Within GGA-PBEsol, Sc substituting for Sr in Sr₂OsO₆ in No. 147 (1/6 substitution) is found to have a total spin magnetic moment of the cell of 0.999 μB and a maximum site-projected spin moment of 0.204 μB.

A neutral P vacancy (site 2 of 2) in Pd2P in P31m (27-atom cell) was studied in DFT-LDA, where its mean density of states in a window of roughly ±0.4 eV centred on EF equals 0.354 states/eV per atom.

The neutral Gd vacancy in GdPd₂O₄ in No. 88 (28-atom host supercell) was studied in r2SCAN meta-GGA, where its mean density of states in a window of roughly ±0.4 eV centred on EF equals 0.488 states/eV per atom, its spin polarization near EF equals 27.69 %, its total spin magnetic moment of the cell equals 16.14 μB and its maximum site-projected spin moment equals 6.922 μB.

Within optB88-vdW, Hf₂O in No. 58 is found to have a mean density of states in a window of roughly ±0.4 eV centred on EF of 0.383 states/eV per atom.

Ir substituting for Pt (next to 12 Pt) in Pt₇Sn in No. 225 (1/28 substitution) was studied in r2SCAN meta-GGA, where its mean density of states in a window of roughly ±0.4 eV centred on EF equals 0.943 states/eV per atom.

Within TASK, a two-dimensional structure of AsSBr in No. 11 (3-layer slab) is found to have a CBM depth below vacuum of 4.4 eV.

ordered Bi₂Te₀.₅Se₁.₅S in No. 8 was studied in DFT-LDA, where its CBM effective mass equals 0.14 m₀.

Within PET-OMat-S (machine-learned potential), the (100) surface of ScFeSi in P4/nmm (5.8 Å film) is found to have a specific surface energy of 1.9 J m⁻².

Y₆PSe₃S₂ in No. 12 was studied in OFR2, where its mean density of states in a window of roughly ±0.4 eV centred on EF equals 0.389 states/eV per atom.

Ba2TiSnO6 in Fm-3m was studied in optB88-vdW, where its volume equals 14 Å³ per atom.

Within HSE06 hybrid DFT, ordered Cd₀.₅Zn₀.₅S in No. 119 is found to have a unit-cell parameter a of 8.005 Å and a cell parameter along the c axis of 11.32 Å.

Within r2SCAN+rVV10, Ta₇Mo(100) surface in No. 139 (slab thickness = 9.2 Å) is found to have a calculated bandgap energy of 0.0 eV.

Within DFT-LDA, Cd₃Se₂Te(010) surface in No. 44 (slab thickness = 13.2 Å) (remark: doubtful: it includes the strain energy of another functional's geometry) is found to have a specific surface energy of 0.4 J m⁻².

ordered Cd₀.₄Hg₀.₂Mg₀.₄S₀.₈Se₀.₂ in No. 44 was studied in WC, where its calculated bandgap energy equals 0.0 eV.

The (001) surface of K2NiCl4 in I4/mmm (15.0 Å film) was studied in MACE-MPA-0 (machine-learned potential), where its specific surface energy equals 0.0 J m⁻².

Within r2SCAN+SOC, Sn substituting for Ta in D022 TaPd₃ (11.1% Sn doping) is found to have a mean density of states in a window of roughly ±0.4 eV centred on EF of 0.367 states/eV per atom.

ordered Cd₀.₈Hg₀.₂S₀.₆Se₀.₄ in No. 44 was studied in Stillinger-Weber (force field), where its lowest ω_opt(Γ) (< 0 if imaginary) equals 60.46 cm⁻¹.

Be substituting for Si in silicon dioxide (SiO₂) in No. 182 (1/12 substitution) was studied in r2SCAN+rVV10, where its total spin magnetic moment of the cell equals 2 μB.

Cd substituting for In in Au₄Zn₃In in No. 51 (1/4 substitution) was studied in GGA-PBEsol, where its mean dopant–neighbour distance over the 14 closest atoms equals 2.983 Å and its relative variation of the volume per atom equals -0.395 %.

Sn substituting for Al (next to 6 Al, 2 Cu and 4 Mo) in Mo₄NiCuAl₁₀ in No. 47 (1/20 substitution) was studied in optPBE-vdW (remark: doubtful: it includes the strain energy of another functional's geometry), where its substitution energy equals 1.0 eV.

A two-dimensional structure of HfSnS₄ in No. 15 (layer number N = 1) was studied in HSE06+D3, where its calculated bandgap energy equals 2.0 eV.

K substituting for Ba in Ba₂SrMgO in No. 123 (1/12 substitution) was studied in PET-OMAD-S (machine-learned potential), where its substitution energy equals 0.7 eV.

Neutral antisite Hg on the Zn sublattice (next to 3 S and 1 Te) in ordered Hg₀.₂₅Zn₀.₇₅S₀.₂₅Te₀.₇₅ in No. 156 (vs. pure elements, 32 atoms/cell) was studied in MACE-MPA-0 (machine-learned potential), where its E_form equals 0.6 eV.

Neutral antisite Ge on the Fe sublattice in Mn₂FeGe₃ in No. 65 (vs. pure elements, 36 atoms/cell) was studied in GGA-PBEsol, where its E_form equals 2.0 eV.

Within HSE06 hybrid DFT, the neutral Y vacancy (site 1 of 3) in ordered Y₃Sc₀.₅Al₀.₅N₄ in No. 166 (48-atom host supercell) (remark: doubtful: the moment doesn't fit the electron count, so bands are partly filled on this k-mesh) is found to have a calculated largest Eg near the Fermi energy of 1.261 eV, a calculated E_gap (HOMO-LUMO) of 0.000 eV, a total spin magnetic moment of the cell of 2.5 μB and a maximum site-projected spin moment of 0.456 μB.

Within mBEEF, ordered Ga₀.₄Al₀.₆P₀.₂As₀.₈(100) surface in No. 44 (slab thickness = 8.0 Å) is found to have a valence band maximum below the vacuum level of 5.7 eV.

Within GGA-PBEsol, CsRb₂Au₃Sb₂ in No. 166 is found to have a CBM effective mass of 0.26 m₀.

Within HSE06 hybrid DFT, O substituting for F in ordered Sr₀.₅Ca₀.₅F in No. 166 (12.5% O doping) (remark: doubtful: the average over energy may be far from the value at the Fermi level itself, and can even change the other way) is found to have a mean density of states in a window of roughly ±0.4 eV centred on EF of 0.218 states/eV per atom.

ordered Hf₀.₅Zr₀.₅Si₀.₅Ge₀.₅O₄ in No. 119 was studied in r2SCAN meta-GGA, where its hole effective mass (harmonic mean over directions) equals 2.687 m₀, its Hill-averaged shear modulus GH equals 102.1 GPa, its polycrystalline Young's modulus (Hill) equals 266.2 GPa, its C11 equals 407.8 GPa, its C12 equals 79.20 GPa and its C13 equals 151.5 GPa.

Within HSE06 hybrid DFT, Sr₂CuO₂ClI(100) surface in No. 107 (slab thickness = 7.9 Å) is found to have a mean density of states in a window of roughly ±0.2 eV centred on EF of 0.128 states/eV per atom.

The (010) surface of Cd4S3Te in Cm (8.5 Å film) was studied in r2SCAN meta-GGA, where its CBM depth below vacuum equals 4.0 eV.

Ag substituting for Mg (site 3 of 3) in Ba2Mg4Sn3Ge in C222 (1 in 12) was studied in vdW-DF2, where its mean density of states in a window of roughly ±0.4 eV centred on EF equals 0.344 states/eV per atom.